intact Si–Si bond near the interface between SiO2 and relaxed Si0.25Ge0.75(001), 0.7 Å into the Si0.25Ge0.75 from interface 2, total charge 0, reaction: Si-Si + HF → Si-F + H-Si
functional: HISS
remark: one path at one site in one model; not checked against measurements
forward barrier: 1.98 eV
reverse barrier: 1.99 eV
reaction energy (final less initial state): -0.01 eV

near-interface Ge dangling bond (back bonds: 2 Ge, 1 O) in HfO2 on Ge(001), 0.4 Å into the Ge from interface 2, the lower (001) face of Ge against HfO2, total charge 0, reaction: Ge-H → bare Ge + H on a nearby anion
functional: RPBE
remark: one path at one site in one model; not checked against measurements
forward barrier: 0.05 eV
reverse barrier: 1.02 eV
reaction energy (final less initial state): -0.96 eV

SiO2 on strained Si0.75Ge0.25(001), lattice-matched in-plane to Si, Si dangling bond (backed by two Si and one Ge, a centre of the Pb family) near the interface, 0.9 Å into the Si0.75Ge0.25 from interface 1, total charge 0, reaction: Si-H + NH3 → Si-NH2 + H2
functional: RPBE
remark: one path at one site in one model; not checked against measurements
forward barrier: 1.29 eV
reverse barrier: 1.14 eV
reaction energy (final less initial state): 0.15 eV

an O vacancy near the interface of SiO2 on the polar faces of 4H-SiC, 5.2 Å into the amorphous SiO2 from interface 1, the Si face, (0001), of 4H-SiC against SiO2, total charge 0, reaction: Si-Si + a free H atom → Si• + H-Si, or a bridge of H
functional: RPBE
remark: one path at one site in one model; the start is hardly a minimum; the climb out of an intermediate well exceeds this barrier; more than one step, with one saddle converged; not checked against measurements
forward barrier: 0.05 eV

regular Si-O bond near the interface of SiO2 on GaN(1-100), 1.3 Å into the amorphous SiO2 from interface 1, total charge 0, reaction: among the atoms of Si-O + a free H atom, a step that forms O-H
functional: RPBE
remark: one path at one site in one model; a more direct path may be much lower; not checked against measurements
forward barrier: 0.68 eV

Ge•(Si₂Ge) dangling bond near the relaxed Si0.5Ge0.5(001)/SiO2 boundary, 0.5 Å into the Si0.5Ge0.5 from interface 2, total charge 0, reaction: Ge• + HF → Ge-F + H
functional: r²SCAN
remark: one path at one site in one model; the released atom ends up bonded, not free; not checked against measurements
forward barrier: 1.09 eV
reverse barrier: 1.21 eV
reaction energy (final less initial state): -0.12 eV

regular Hf-O bond near the interface of HfO2 on In-terminated InP(001), 3.0 Å into the amorphous HfO2 from interface 1, the upper cation-terminated (001) face of InP against HfO2, total charge 0, reaction: Hf-O + H2 → Hf-H + H-O
functional: HSE
remark: one path at one site in one model; the bonds that change differ from those named; may include a change elsewhere in the stack; not checked against measurements
forward barrier: 0.52 eV
reverse barrier: 0.63 eV
reaction energy (final less initial state): -0.11 eV

oxygen vacancy (V_O) close to the interface of arsenic-terminated GaAs(001) with Al2O3, 1.8 Å into the amorphous Al2O3 from interface 1, the upper As-terminated (001) face of GaAs against Al2O3, total charge +2, reaction: H in the O vacancy + H on a nearby anion → the vacancy + H2
functional: r²SCAN
remark: one path at one site in one model; a carrier stays in the bands, so the reacting atoms have another charge; a lower spin state wasn't relaxed; not checked against measurements
forward barrier: 0.79 eV
reverse barrier: 2.39 eV
reaction energy (final less initial state): -1.60 eV

near-interface Ge dangling bond (back bonds: 2 Ge, 1 O) in GeO2 on Ge(001), 0.9 Å into the Ge from interface 1, total charge 0, reaction: among the atoms of Ge-H + HCl, a step that breaks Ge-H and O-H and forms Ge-Cl and H-H
functional: HISS
remark: one path at one site in one model; a more direct path may be much lower; not checked against measurements
forward barrier: 1.27 eV

dangling bond of Si3≡Si• type near the Si(001)/HfO2 interface, 0.7 Å into the Si from interface 2, the lower (001) face of Si against HfO2, total charge 0, reaction: Si-Cl + H2O → Si-OH + HCl
functional: r2SCAN+rVV10
remark: one path at one site in one model; an end point may not be fully relaxed; the climb out of an intermediate well exceeds this barrier; more than one step, with one saddle converged; not checked against measurements
forward barrier: 0.92 eV

•O≡Hf3 center near the interface of a-HfO2 with single-layer WS2, 1.8 Å into the amorphous HfO2 from interface 1, total charge 0, reaction: O-H + H′2 → O-H′ + HH′
functional: r2SCAN+rVV10
remark: one path at one site in one model; an end point may not be fully relaxed; more than one step, with one saddle converged; not checked against measurements
forward barrier: 1.04 eV

ordinary bond between two Si atoms near the SiO2/Si(001) boundary in model 2, 1.9 Å into the Si from interface 1, total charge 0, reaction: Si-Si + HCl → Si-Cl + H-Si
functional: r2SCAN+rVV10
remark: one path at one site in one model; not checked against measurements
forward barrier: 0.80 eV
reverse barrier: 1.33 eV
reaction energy (final less initial state): -0.53 eV

dangling bond of Si3≡Si• type near the Si(001)/HfSiO4 interface, 0.6 Å into the Si from interface 1, the upper (001) face of Si against HfSiO4, total charge 0, reaction: Si-H + HCl → Si-Cl + H2
functional: r2SCAN+rVV10
remark: one path at one site in one model; not checked against measurements
forward barrier: 0.41 eV
reverse barrier: 1.18 eV
reaction energy (final less initial state): -0.77 eV

Si DB (back bonds: 2 Ge, 1 O) near the HfO2/SiO2/Si0.75Ge0.25(001) interface (Si0.75Ge0.25 pseudomorphic to Si), 0.4 Å into the Si0.75Ge0.25 from interface 4, the lower (001) face of Si0.75Ge0.25 against SiO2, total charge 0, reaction: Si• + HF → Si-F + H
functional: r²SCAN
remark: one path at one site in one model; the released atom ends up bonded, not free; an end point may not be fully relaxed; more than one step, with one saddle converged; the path dips below its start; not checked against measurements
forward barrier: 1.48 eV

near-interface N DB (backed by 2 Si) in the SiO2/Si3N4 stack, 6.6 Å into the amorphous Si3N4 from interface 2, total charge 0, reaction: N-H → bare N + H on a nearby anion
functional: HSE
remark: one path at one site in one model; not checked against measurements
forward barrier: 1.65 eV
reverse barrier: 0.18 eV
reaction energy (final less initial state): 1.47 eV

an O vacancy near the interface of orthorhombic Hf0.5Zr0.5O2(100) on amorphous Al2O3, 2.3 Å into the amorphous Al2O3 from interface 1, total charge 0, reaction: the O vacancy + H2 → 2 H on its cations
functional: r2SCAN+rVV10
remark: one path at one site in one model; not checked against measurements
forward barrier: 0.83 eV
reverse barrier: 2.07 eV
reaction energy (final less initial state): -1.23 eV

a Ga dangling bond (backed by three N) near the interface of SiO2 on the polar faces of Al0.25Ga0.75N, 0.6 Å into the Al0.25Ga0.75N from interface 1, the metal face, (0001), of Al0.25Ga0.75N against SiO2, total charge 0, reaction: among the atoms of Ga• + H2S, a step that breaks Ga-O and S-H and forms Al-S, Ga-O and O-H
functional: LC-ωPBE
remark: one path at one site in one model; a more direct path may be much lower; more than one step, with one saddle converged; not checked against measurements
forward barrier: 1.38 eV
reverse barrier: 1.44 eV

oxygen vacancy (V_O) close to the interface of gallium-terminated GaAs(001) with HfO2, 0.1 Å into the GaAs from interface 1, the upper cation-terminated (001) face of GaAs against HfO2, total charge +1, reaction: H in the O vacancy → the vacancy + H on a nearby anion
functional: HSE
remark: one path at one site in one model; not checked against measurements
forward barrier: 1.51 eV
reverse barrier: 1.19 eV
reaction energy (final less initial state): 0.32 eV

•O≡Hf3 center near the interface of a-HfO2 with single-layer MoS2, 1.4 Å into the amorphous HfO2 from interface 2, total charge 0, reaction: O-H → bare O + H on a nearby anion
functional: r2SCAN+rVV10
remark: one path at one site in one model; not checked against measurements
forward barrier: 0.36 eV
reverse barrier: 0.39 eV
reaction energy (final less initial state): -0.03 eV

model 2 of the a-HfO2/a-SiO2 interface with a nearby oxygen vacancy, 1.0 Å into the amorphous HfO2 from interface 1, total charge +2, reaction: H in the O vacancy + H on a nearby anion → the vacancy + H2
functional: HSE
remark: one path at one site in one model; the reactants have a lower arrangement; not checked against measurements
forward barrier: 0.79 eV
reaction energy (final less initial state): 0.63 eV

regular Hf-O bond near the interface of HfO2 on GaN(0001), 1.4 Å into the amorphous HfO2 from interface 1, the Ga face, (0001), of GaN against HfO2, total charge 0, reaction: among the atoms of Hf-O + H2, a step that breaks H-H and forms O-H, Hf-H and Hf-H
functional: r2SCAN+rVV10
remark: one path at one site in one model; a more direct path may be much lower; not checked against measurements
forward barrier: 0.96 eV
reverse barrier: 0.99 eV

near-interface As dangling bond back-bonded to one Al, one Ga and one In in Al2O3/As-terminated In0.5Ga0.5As(001), 1.0 Å into the In0.5Ga0.5As from interface 2, the lower As-terminated (001) face of In0.5Ga0.5As against Al2O3, total charge 0, reaction: As-H + NH3 → As-NH2 + H2
functional: r²SCAN
remark: one path at one site in one model; not checked against measurements
forward barrier: 2.30 eV
reverse barrier: 0.92 eV
reaction energy (final less initial state): 1.38 eV

Si2N• center near the Si3N4/Si(001) interface, 3.0 Å into the amorphous Si3N4 from interface 1, total charge 0, reaction: N-H + H′2 → N-H′ + HH′
functional: RPBE
remark: one path at one site in one model; not checked against measurements
forward barrier: 2.01 eV

regular O atom near the interface of amorphous SiO2 on rutile SnO2(101), 5.8 Å into the amorphous SiO2 from interface 1, total charge +1, reaction: O-H → H on another O, sought towards the channel's middle
functional: HSE
remark: one path at one site in one model; not checked against measurements
forward barrier: 0.56 eV
reverse barrier: 1.06 eV
reaction energy (final less initial state): -0.50 eV